Simulation summary

| formula | space group | case | method | remark | result |
|---|---|---|---|---|---|
| Cr3Si-type trimolybdenum silicide | - | substitutional Cu on the Si site (CuSi), substitution level 1/8 | r2SCAN | doubtful | substitution energy E_sub 1.42 eV |
| Ta2NbW5 | I4/mmm | (100) surface, 6.8 Å film | HSE06 | - | mean density of states in a window of roughly ±0.2 eV centred on EF 0.702 states/eV per atom |
| rhombohedral TlTaF6(11-20) surface | R-3m | 7.8 Å thick film | PBEsol | - | average nearest-neighbor distance 2.014 Å; slab thickness between the outermost nuclei 6.754 Å; shortest interatomic distance d_min 1.873 Å |
| hexagonal Hf3PdNi2Al3(10-10) surface | P-62m | 18.0 Å thick film | HSE06 | doubtful: it includes the strain energy of another functional's geometry | surface energy γ 2.35 J m-2 |
| monoclinic Zr3NbCo8 | Cm | neutral Zr monovacancy (VZr) (next to 12 Co and 4 Zr), 36-atom supercell | r2SCAN | doubtful: the average over energy may be far from the value at the Fermi level itself, and can even change the other way | mean density of states in a window of roughly ±0.4 eV centred on EF 1.274 states/eV per atom |
| tetragonal NbRh2Al | P4/mmm | neutral Al monovacancy (VAl), 32-atom supercell | PBEsol | - | mean density of states in a window of roughly ±0.4 eV centred on EF 0.643 states/eV per atom |
| Fe2Al | I41/amd | (110) surface, 7.6 Å film | PBEsol | - | calculated E_gap 0.00 eV |
| cubic MgPtPdAl(110) surface | F-43m | 17.4 Å thick film | PBEsol | - | WF 4.46 eV |